Calculated properties

[r2SCAN+rVV10] Bi₂Ge₂Se₄Te (P3̄m1, No. 164): density = 6.92 g/cm³, energy above competing phases = 45 meV/atom, cohesive energy = 3.23 eV/atom
[DFT-r2SCAN] PtY₂Zn (Fm3̄m, No. 225): density = 8.39 g/cm³, cohesive energy = 4.69 eV/atom, states at Fermi level = 0.454 per eV per atom
[r2SCAN+rVV10] As₅Lu₅Sr₂ (I4/mmm, No. 139): density = 7.15 g/cm³, energy above competing phases = 37 meV/atom, cohesive energy = 4.90 eV/atom, states at Fermi level = 0.22 per eV per atom
[DFT-r2SCAN] LiPd2B (R-3m): density = 6.95 g/cm³, energy above competing phases = 158 meV/atom, cohesive energy = 4.23 eV/atom, states at Fermi level = 0.20 per eV per atom
[DFT-r2SCAN] CdGa₃Sb₄ (P4̄3m, No. 215): density = 5.59 g/cm³, cohesive energy = 2.61 eV/atom, states at Fermi level = 0.454 per eV per atom
[DFT-r2SCAN] HgLaTe (P4/nmm, No. 129): density = 8.38 g/cm³, energy above competing phases = 70 meV/atom, cohesive energy = 3.42 eV/atom, states at Fermi level = 0.74 per eV per atom
[DFT-r2SCAN] Ag₄Zr₅ (I4/mmm, No. 139): density = 8.06 g/cm³, energy above competing phases = 24 meV/atom, cohesive energy = 4.53 eV/atom, states at Fermi level = 0.72 per eV per atom
[DFT-PBEsol] Bi₃LaO₄S₂ (Pm, No. 6): density = 8.31 g/cm³
[DFT-r2SCAN] H₄InNaO₄ (P1, No. 1): density = 3.55 g/cm³, energy above competing phases = 25 meV/atom, cohesive energy = 3.79 eV/atom
[DFT-r2SCAN] K2Mg3AgSb3 (P-62m): density = 4.08 g/cm³, energy above competing phases = 57 meV/atom, cohesive energy = 2.47 eV/atom
[DFT-r2SCAN] Cu₂O₈P₂Th₅ (I4/mmm, No. 139): density = 9.51 g/cm³, cohesive energy = 7.19 eV/atom, states at Fermi level = 0.006 per eV per atom
[DFT-r2SCAN] F₆GaLiRb₂ (R3̄m, No. 166): density = 4.30 g/cm³, energy above competing phases = -18 meV/atom, cohesive energy = 4.22 eV/atom
[DFT-r2SCAN] FeLaN₂ (I4̄2d, No. 122): density = 6.46 g/cm³, cohesive energy = 5.31 eV/atom
[r2SCAN+rVV10] AsAuRb₂ (Cmcm, No. 63): density = 5.78 g/cm³, cohesive energy = 2.72 eV/atom
[r2SCAN+rVV10] Zn2SbI (I-42d): density = 5.19 g/cm³, cohesive energy = 2.14 eV/atom
[r2SCAN+rVV10] NiPd₂Te₆ (P3̄1m, No. 162): density = 8.00 g/cm³, energy above competing phases = 3 meV/atom, cohesive energy = 3.51 eV/atom, states at Fermi level = 0.45 per eV per atom